Computed values

According to DFT-LDA, neutral hydrogen in an interstitial position in C1 La5 Se4 in I4 (relative to the pure elements, supercell of 40 atoms) (remark: doubtful: it includes the strain energy of another functional's geometry) has a defect formation energy of -0.79 eV.